Calculated properties

Compound & Space group & Case & Functional & Remark & Formation enthalpy [eV atom⁻¹] & expt. \\
\hline
rhombohedral Au$_{5}$Sn & R32 & - & DFT-PBE & - & -0.05 & formation enthalpy -34.8 kJ/mol (ζ′, hcp) \\
HgGa2S4 & Ama2 & - & PW91 & doubtful: it includes the strain energy of another functional's geometry & -0.51 & - \\
trigonal BiSbTe$_{2}$ & P3m1 & - & DFT (LDA) & - & -0.14 & - \\
Ti4CP & I-4m2 & - & SevenNet-l3i5 (machine-learned potential) & - & -0.61 & - \\
trigonal In$_{3}$P$_{2}$As & P-3m1 & - & PET-OMAD-S (machine-learned potential) & - & -0.03 & - \\
TiNbB2 & P4/mmm & - & PET-MAD-S 1.6 (machine-learned potential) & - & -0.53 & - \\
rhombohedral SnSi$_{6}$C$_{7}$ & R3m & - & PET-MAD-S 1.6 (machine-learned potential) & - & -0.09 & - \\
orthorhombic Pb$_{3}$HfNb$_{2}$O$_{9}$ & Cmmm & - & MACE-MPA-0 (machine-learned potential) & - & -2.27 & - \\
trigonal ordered MoS$_{1.25}$Se$_{0.25}$Te$_{0.5}$ & P3m1 & - & DFT (LDA) & doubtful: it includes the strain energy of another functional's geometry & -0.84 & - \\
monoclinic RuNiGeSi & Pm & - & MS2 & doubtful: it includes the strain energy of another functional's geometry & -0.40 & - \\
Zr2GeSiTe8 & Pmmm & - & PET-OMAD-S (machine-learned potential) & - & -0.22 & - \\
orthorhombic Cd$_{5}$ZnO$_{6}$ & Amm2 & - & DFT-PBE & doubtful: it includes the strain energy of another functional's geometry & -1.07 & - \\
trigonal LaScO$_{3}$ & P3m1 & - & DFT-PBEsol & - & -3.41 & - \\
hexagonal Nb$_{4}$Sb$_{2}$O & P-6m2 & - & MACE-MPA-0 (machine-learned potential) & doubtful: it relaxed to a cell whose proportions differ from the given one's by over 8% & -0.31 & - \\
CrMoB8 & C2/m & - & DFT-PBEsol & - & -0.26 & - \\
BiSbSTe$_{2}$ & - & two-dimensional structure & DFT-PBEsol & - & -0.21 & - \\